{"compound": "monoclinic hafnium dioxide", "space_group": "P21/c", "system": "tungsten-oxygen pair (W_Hf–O_i), charge +1, spin 1/2, about C1 symmetry, nucleus: O with 3 Hf at 2.05 to 2.11 Å, 4.35 Å from the atom with the most spin", "method": "PBEsol on HSE06 geometries", "remark": "this charge is never the stable one; the sign means little, as η is near 1", "¹⁷O quadrupolar coupling constant CQ [MHz]": 0.50}
{"compound": "monoclinic zirconium oxide", "system": "scandium-hydrogen pair (Sc_Zr–H_i), charge -1, spin 1/2, about C1 symmetry, nucleus: O with 4 Zr at 2.16 to 2.28 Å, 3.98 Å from the atom with the most spin", "method": "PBEsol on HSE06 geometries", "remark": "this charge is never the stable one; the sign means little, as η is near 1", "¹⁷O quadrupolar coupling constant CQ [MHz]": -0.50}